Computed values

SevenNet-0 (machine-learned potential) gives TaMoCN [R3m] an enthalpy of formation of -0.5 eV per atom.
revTPSS gives ordered W$_{0.5}$Mo$_{0.5}$O$_3$ [Pm, #6] (remark: doubtful: it includes the strain energy of another functional's geometry) a total energy with respect to the P21/m configuration with 0% unlike-atom pairs of -1.513 meV per atom.
Experiment gives InP (F-43m) a Young's modulus of 89 GPa and a Poisson's ratio of 0.36. Experiment gives InP (sphalerite, F-43m) a Vickers hardness of 435 kgf/mm², or 4.27 GPa (square pyramid, H50 load). Experiment gives InP (zincblende, F-43m) a shear modulus of 36.5 GPa (isotropic polycrystal average). LDA gives wurtzite indium phosphide [P6$_3$mc, #186] a modulus of rigidity (Hill average) of 33.42 GPa, an E$_{Hill}$ of 86.61 GPa, an energy relative to zinc blende of 6.80 meV per atom, a Poisson's ratio (Hill) of 0.296 and a hardness (Vickers, empirical estimate) of 5.047 GPa.
PBE+U predicts that Na2Ni2Zn4O7 [P42/mnm] has a maximum spin magnetic moment on a single atom of 1.790 μB.
LAK predicts that cubic perovskite potassium niobate (in the AgNbO$_3$ lattice) has a softest optical mode frequency at q = 0 (negative if unstable) of -254.9 cm-1.
revPBE predicts that Ti2W3CN4 [P3m1] (remark: doubtful: it includes the strain energy of another functional's geometry) has an enthalpy of formation of -0.6 eV per atom.
PBEsol gives Ta$_2$NS [Amm2, #38] (under uniaxial strain of -1.2% in the [010] direction) a density of states within about 0.4 eV of the Fermi energy of 0.430 states/eV per atom, a strain energy E$_s$ of 1.420 meV per atom and a σ (uniaxial, tension positive) of -2.674 GPa.
PBEsol predicts that InAl$_2$Sb$_3$ [P3m1, #156] has an enthalpy of formation of -0.1 eV per atom.
PBE predicts that AlB$_2$N$_3$ [Imm2, #44] has a unit-cell parameter a of 2.734 angstrom, a unit-cell parameter b of 8.213 angstrom, a length of lattice vector c of 3.935 angstrom, a density ρ of 3.407 g/cm³, a mean nearest-neighbour distance of 1.622 angstrom and a distance from boron to the closest atom in its first coordination shell of 1.576 angstrom.
r²SCAN predicts that PbSi$_4$CGe$_4$ [Imm2, #44] (+1% isotropic strain within the (001) plane) has a unit-cell parameter a of 3.816 angstrom, a unit-cell parameter b of 3.954 angstrom, a length of lattice vector c of 27.60 angstrom, a density ρ of 4.961 g/cm³, a mean nearest-neighbour distance of 2.323 angstrom and a distance from carbon to the closest atom in its first coordination shell of 2.091 angstrom.
In the lab, Y2O3 (Ia-3) shows a band gap of 5.8 eV. PBE0@PBE gives cubic yttrium oxide a calculated bandgap of 6.4 eV.
PBE predicts that ordered Cd$_{0.5}$Zn$_{0.5}$Te [P3m1, #156] has a softest optical mode frequency at q = 0 (negative if unstable) of 33.85 cm-1.
PET-OMat-S (machine-learned potential) predicts that AgCo2 [P-3m1] has a modulus of rigidity (Hill average) of 56.69 GPa, an E$_{Hill}$ of 150.0 GPa, an elastic tensor component C$_{11}$ of 258.6 GPa, an elastic tensor component C$_{12}$ of 117.3 GPa, an elastic tensor component C$_{13}$ of 75.08 GPa and an elastic tensor component C$_{33}$ of 231.6 GPa.
PBE gives BaSrHf2O6 [P4/mmm] ((001)-plane biaxial strain: +1%) (remark: doubtful) a directionally averaged hole effective mass (harmonic mean) of 1.286 m0 and a strain energy E$_s$ of 3.108 meV per atom.
PBEsol gives In$_2$GaP$_2$Sb [Imm2, #44] a mean atomic volume of 26 Å³ per atom.
PW91 predicts that NbWO4 [Cmmm] (+3% biaxial strain in the (001) plane) has a density of states within about 0.2 eV of the Fermi energy of 0.514 states/eV per atom.